Compound  Symmetry  Method  Elastic shear modulus [GPa]  Modulus of elasticity [GPa]
orthorhombic Sc2SbSe  No. 59  r2SCAN+rVV10  49  123
hexagonal CoNb4Se8  No. 194  DFT-r2SCAN  49  119